Formula & Symmetry & Theory & net magnetization [Bohr magnetons per atom] & experiment \\
\hline
inverse Heusler GaCoFe$_{2}$ & - & r²SCAN & 1.60 & GaCoFe2 (L2_1, Fm-3m): saturation moment per atom = 1.27 μB \\
Pt$_{5}$Rh & C2/m, monoclinic & r²SCAN & 0.48 & - \\